r²SCAN-D4/SMD//B3LYP-D4 predicts that the conversion of HCl and Zn(OH)(SH)(H$_{2}$O)$_{2}$ to H$_{2}$S and ZnCl(OH)(H$_{2}$O)$_{2}$ in an aqueous medium (purely implicit solvation in pure water, undissociated molecules at 1 M) (remark: checked against only a few measurements) has a Gibbs energy of reaction at 25 °C of -55.3 kJ/mol.
LAK on r²SCAN geometries gives an O atom (bonded to 3 Ga; 3.92 Å from the defect) at an O vacancy holding two H (charge +2; as one H on metal and a hydroxyl; the missing O was bonded to 3 Ga; nearest metals Ga at 1.8 Å, Ga at 1.9 Å, Ga at 2.3 Å, Ga at 3.0 Å and Ga at 3.7 Å) in Ga$_{2}$O$_{3}$ with an amorphous structure (remark: such values missed their lab check; a learned potential made the glass) a quadrupole coupling C_Q of ¹⁷O of 6.70 MHz.
ωB97M-V//ωB97X-D3(BJ) predicts that gaseous NiH(iPr-amd) (name: (N,N'-diisopropylacetamidinato)hydridonickel) (remark: a ground state's spin is unsure; spin-contaminated) has a change in the cation's energy on relaxing from the neutral's geometry of -0.31 eV.
rev-vdW-DF2 gives the band of the Si-N stretch of NH2 bonded to Si (3 modes per cell) at the reacting site before the step N-H* + SiPh(OMe)3 → N-SiPh(OMe)2* + MeOH on (0001) face of beta-Si$_{3}$N$_{4}$ carrying 6.0 NH$_{2}$ sites and 6.0 NH sites per nm² (supercell cross-section 1.5 nm²) (remark: such values missed their lab check in r2SCAN+rVV10) a harmonic wavenumber (intensity-weighted mean) of 810 cm-1.
DFT-HSE06 predicts that the $\mathrm{B_{Ga}}$-$\mathrm{Zn_{Ga}}$ associate in GaN (charge 0, spin 1/2, about C1 symmetry, nucleus: Ga with 4 N at 1.94 to 1.96 Å, 3.5 Å from the atom with the most spin) (remark: the isotropic part lacks core polarization) has an isotropic ⁶⁹Ga hyperfine coupling a of -9.71 MHz and an axial ⁶⁹Ga hyperfine coupling b (A∥ = a + 2b) of 0.48 MHz.
DFT-r2SCAN gives the $\mathrm{v_{Sr}}$-$\mathrm{H_{i}}$ associate in tetragonal SrTiO$_{3}$ (space group I4/mcm) (charge -1, Cs symmetry, local vibrational mode: the 2nd highest of 2, a bend or wag of H across its bond to O) (remark: the perfect host has unstable modes in r2SCAN) an isotope shift of the harmonic wavenumber (¹⁸O in place of ¹⁶O at an O 0.97 Å from the defect's H) of -3.7 cm-1.
HSE06 at r²SCAN's lattice gives the $\mathrm{Be_{Ga}}$-$\mathrm{N_{As}}$ associate in GaAs (charge -1, C3v symmetry, local vibrational mode: the 3rd highest of 4) a harmonic wavenumber (64-site cell, one k-point) of 388 cm-1.
HSE06 on r²SCAN geometries gives a Zn atom (bonded to 4 O; to 5 O without the defect; 2.53 Å from the defect) at an O vacancy (charge +2; the missing O was bonded to 1 In, 1 Ga and 2 Zn; nearest metals Ga at 2.0 Å, Zn at 2.1 Å, Zn at 2.5 Å, In at 2.7 Å and Ga at 3.5 Å) in amorphous oxide with a metal composition of In:Ga:Zn = 1:3:2 (remark: such values missed their lab check; a learned potential made the glass; includes a lasting rearrangement of the glass) a quadrupole coupling C_Q of ⁶⁷Zn of -19.4 MHz.
HSE06 ΔSCF on r²SCAN+rVV10 geometries gives a C atom (in a molecule with no bond to the surface; bonded to 3 H and N; one of 2 alike) of intact adsorbed Me2NNH2 on α-cristobalite SiO$_{2}$(101) surface with 4.9 single silanol groups per nm² (adsorbate coverage of 0.61 per nm²) (remark: its lab check passed, but had no case like this) a core-level C 1s binding energy (from the vacuum level of the adsorbate-free surface, calibrated to one measured line) of 291.94 eV.
ωB97M-V/SMD//B3LYP-D4 gives the wet-etch step in which aqueous HF$_{2}$⁻ breaks the Hf-O bond of the HfO$_{2}$ cluster model Hf(OH)$_{3}$-OHf(OH)$_{3}$ (4 additional explicit H₂O, etchant at 1 mol L⁻¹, path starting with binding of the new group at the metal center) (remark: this method missed its lab check; the metal has fewer neighbors than in many solids, so may react far more easily than its film; the metal may hold too few waters; ωB97M-V's barriers on metals are below measured ones; forms with a further bridge, which can be much lower, were left out) a gas-phase electronic part of the Gibbs energy barrier at 25 °C of 32.2 kJ/mol, a continuum solvation part of the Gibbs energy barrier at 25 °C of 20.8 kJ/mol, a zero-point part of the Gibbs energy barrier at 25 °C of -1.6 kJ/mol, a thermal enthalpy part of the Gibbs energy barrier at 25 °C of -3.7 kJ/mol and an entropic (-TΔS) part of the Gibbs energy barrier at 25 °C of 8.0 kJ/mol.
DD-PBE0 on HSE06 geometries gives the $\mathrm{Y_{La}}$-$\mathrm{v_{O}}$ associate in hexagonal La$_{2}$O$_{3}$ (charge -1, spin 1/2, on the O site with 6 La at a mean 2.73 Å, about C1 symmetry, nucleus: La with 7 O at 2.31 to 2.77 Å, 3.96 Å from the atom with the most spin) (remark: this charge is never the stable one; the defect's images may have set the spin's place; the isotropic part lacks core polarization) an isotropic ¹³⁹La hyperfine coupling a of 14.7 MHz and an axial ¹³⁹La hyperfine coupling b (A∥ = a + 2b) of 0.30 MHz.
HSE06 on r²SCAN geometries gives an O atom (bonded to 3 In and 1 Zn; 2.99 Å from the defect) at an O vacancy (charge +2; the missing O was bonded to 2 In and 2 Zn; nearest metals In at 2.1 Å, Zn at 2.4 Å, In at 2.5 Å, Zn at 2.7 Å and Zn at 2.9 Å) in amorphous oxide with a metal composition of In:Ga:Zn = 5:1:3 (remark: such values missed their lab check; a learned potential made the glass; includes a lasting rearrangement of the glass) a quadrupole coupling C_Q of ¹⁷O of -1.96 MHz.
PBEsol on HSE06 geometries gives Ag on Zr's site in monoclinic ZrO2 (space group P21/c) (charge 0, spin 1/2, about C1 symmetry, nucleus: Ag with 4 O at 1.94 to 2.01 Å, part of the defect, 3.02 Å from the atom with the most spin) (remark: a lower, rearranged state exists) a net spin on the atom (in its Voronoi cell) of 0.008 electrons.
harmonic transition-state theory on RPBE//rev-vdW-DF2 predicts that SiCl$_{3}$N(CH$_{3}$)$_{2}$(ads) → SiCl$_{2}$N(CH$_{3}$)$_{2}$(ads) + Cl(ads) on HfSi(210) (Si termination, b < c < a setting) has a log10 of the backward rate constant in s⁻¹ (300 °C, per site at unit coverages) of -6.1 and a log10 of the reaction probability per collision from the gas (300 °C) of -12.7.
PBE0-D3(BJ)/SMD//B3LYP-D4 with no outer waters and a literature proton hydration energy gives the reaction [Sn(C$_{5}$H$_{7}$O$_{2}$)(H$_{2}$O)$_{2}$]⁺(aq) ⇌ [Sn(C$_{5}$H$_{7}$O$_{2}$)(OH)(H$_{2}$O)](aq) + H⁺(aq) (ligand, in any protonation state: acetylacetonate) (remark: the same calculation in ωB97M-V/SMD missed its lab check; the method's mean absolute error on like measurements is 4.1 log units) a pKa at 25 °C of 6.2.
r²SCAN+rVV10//rev-vdW-DF2 gives the decomposition of surface-bound PH$_{2}$ to surface-bound PH and hydrogen adatom on Rh(100) (remark: the same calculation in rev-vdW-DF2 missed its lab check; the saddle is mainly another motion than the bond's breaking) an activation barrier from the adsorbed reactant of 0.01 eV.
r²SCAN ΔSCF gives a Zn atom (neighbours O at 1.85 and 1.94 Å; H at 1.58 Å; nearest metal Zn at 2.88 Å; 1.58 Å from the defect) at an O vacancy with one H 2.0 Å away (charge -1; as H on metal; the missing O was bonded to 1 In and 3 Zn; the metals nearest to the vacant site are In at 1.6 Å, Zn at 1.9 Å, Zn at 2.1 Å, Zn at 2.6 Å and Zn at 3.3 Å) in indium zinc oxide (amorphous, 1 In per 1 Zn) (remark: not checked against measurements; a learned potential made the glass; it may ionize in a larger cell; metals trap two of the electrons, and in HSE06 such forms are almost never as stable as charge +1; without the cell's charged background, about 0.2 eV higher per unit of positive charge) a core-level Zn 2p binding-energy shift (relative to its element's mean in the defect-free film) of 0.62 eV.
PBE0-D3(BJ) on r²SCAN+rVV10 geometries gives one triplet O2 molecule in amorphous ZrSiO4 (at one cell's lowest site, centred 2.52 Å from the nearest atom of the undisturbed glass, closest contact O to O 2.63 Å) (remark: not checked against measurements; a learned potential made the glass; bonds of the glass change; the search can miss sites where the gas takes an electron or reacts) a solution energy (from the free gas, negative if bound) of 0.18 eV.
optB88-vdW//rev-vdW-DF2 predicts that H abstraction from (CH$_{3}$)$_{3}$CNH$_{2}$* forming CH$_{3}$C(CH$_{2}$)(CH$_{3}$)NH$_{2}$* and H* on Mo(110) functionalized with 2.3 acac per nm² (1.75 nm² cell, acac: acetylacetonate) (remark: the same calculation in rev-vdW-DF2 missed its lab check on clean surfaces' barriers; the layer has a lower arrangement that the search missed) has an activation barrier from the adsorbed reactant of 0.85 eV.
DFT-r2SCAN predicts that Ru in place of Si at the (113) twin boundary in C54-phase TiSi$_{2}$ (1.4 nm⁻² solute, setting a < b < c) (remark: not checked against measurements) has a segregation energy from the same sort of site in bulk TiSi2 (negative if bound) (most stable site) of -2.44 eV.
ωB97M-V//ωB97X-D3(BJ) (ωB97X-V for some structures) gives the gas-phase ligand-exchange reaction Co(CH$_{2}$CHCH$_{2}$)(CO)$_{3}$ + BCl$_{3}$ → CoCl(CO)$_{3}$ + BCl$_{2}$CH$_{2}$CHCH$_{2}$ (remark: not checked against measurements; part of the path wasn't followed, so the barrier may be higher) a transition-state enthalpy at 298 K (relative to the separated reactants, singlet path, step 2 of 2) of -7.2 kJ/mol.
DFT-HSE06 predicts that the $\mathrm{v_{O}}$-$\mathrm{v_{Zn}}$ associate in ZnO (net magnetization 1 μB (q = +1), 0 μB (q = 0)) has a transition level above valence band (+1/0) of 0.45 eV and a transition level below conduction band (+1/0) of 2.10 eV.
RPBE on rescaled PBEsol geometries gives a free-standing 1.52 nm diameter [2-1-10] nanowire of Co (space group P63/mmc) (43 atoms per repeat, 300 K, current along the wire) (remark: not checked against measurements; a lower magnetic state may have been missed) a ballistic conductance of 28.4 G₀, a ballistic conductance per cross-sectional area of 1.16 ×10¹⁵ S/m², a ratio to the bulk's ballistic conductance per area of 1.09, a ratio to the bulk's conductivity (at the same constant relaxation time) of 1.07 and a share of the ballistic conductance in the majority spin channel of 46 %.
r²SCAN+rVV10 predicts that wurtzite-structure AlN containing 16.7 at.% magnesium and 16.7 at.% titanium relative to total cations ((0001) film, biaxial strain ε = 0%, one Al$_{32}$Mg$_{8}$Ti$_{8}$N$_{48}$ quasirandom cell, lowest-lying unconstrained +P to −P path found, 48 f.u.) (remark: not checked against measurements) has a switching barrier of 68.6 meV per formula unit.